Calculated properties

Compound; Symmetry; Case; Functional; Remark; Result; observed
Nb3VGa2C2; P3m1; -; r2SCAN; -; atomic volume 13.8 Å^3/atom; -
GdSnN; P4/nmm; at 2 GPa; r2SCAN; without LO-TO splitting; maximum zone-center phonon frequency (no LO-TO splitting) 539 1/cm; -
rhombohedral CsCl₃; R-3m, rhombohedral; on the lattice of CsBr3; r2SCAN; without LO-TO splitting; maximum zone-center phonon frequency (no LO-TO splitting) 255 1/cm; -
monoclinic Zn₃PbTeSe₃; Pm, monoclinic; -; PBEsol; -; "frequency of the lowest Γ-point optical mode (negative values denote imaginary frequencies) 35.56 1/cm; mean electronic dielectric constant ε_∞ 9.207; zero-frequency electronic refractive index (directional average) 3.034"; -
Zr2As; P-62m; -; PET-MAD-S 1.6 (machine-learned potential); -; "isotropic shear modulus μ (Hill approximation) 57.14 GPa; E_VRH 147.9 GPa; C11 196.7 GPa; C12 81.62 GPa; C13 89.55 GPa; C33 166.3 GPa"; -
orthorhombic AuSbS; Pmn2₁, orthorhombic; -; PBEsol; doubtful; unit cell dimension c 7.508 Å; -
ilmenite nickel(II) titanate; R-3, rhombohedral; +3% uniaxial strain along [1-100]; HSE06; not the ground state; "largest on-site spin moment 1.741 Bohr magnetons; E_strained − E_unstrained 6.994 meV/atom; σ_uniaxial (tensile > 0) 7.430 GPa"; unstrained NiTiO3 (R-3): ordered moment 2.3 μB (for Ni, neutron diffraction)
rhombohedral aluminum monoselenide (AlSe); R3m, rhombohedral; -; HSE06+D3(BJ); -; computed minimum direct band gap 2.977 eV; -
trigonal ZnLiAgTe₂; P3m1, trigonal; -; SevenNet-l3i5 (machine-learned potential); -; atomic volume 25.5 Å^3/atom; -
hexagonal silicon carbide (SiC); P6₃/mmc, hexagonal; -; HSE06; doubtful: it includes the strain energy of another functional's geometry; enthalpy of formation 0.53 eV atom⁻¹; SiC (phase not stated): formation enthalpy -67 kJ/mol (298 K)
CsKPbF6; P3m1; -1% biaxial strain in the (0001) plane; r2SCAN; without LO-TO splitting; maximum zone-center phonon frequency (no LO-TO splitting) 509 1/cm; -
InGa3BBi5; R3m; -; HSE06; -; computed energy band gap 0.00 eV; -
orthorhombic Ru₄NbTi₃; Pmmm, orthorhombic; -; r2SCAN; -; computed energy band gap 0.00 eV; -
orthorhombic B₅PAsSb₃; Imm2, orthorhombic; at 1 GPa; HSE06; -; "unit cell dimension a 3.520 Å; b-axis length 3.522 Å; unit cell dimension c 25.01 Å; density 5.625 g/cm^3; mean nearest-neighbour distance 2.141 Å; average of the 4 shortest interatomic distances from the B site 2.162 Å"; -
hexagonal ReTiSi; P-62m, hexagonal; -; TPSS; -; atomic volume 14.2 Å^3/atom; -
HfAuAg; I4mm; -; PBEsol; -; enthalpy of formation -0.35 eV atom⁻¹; -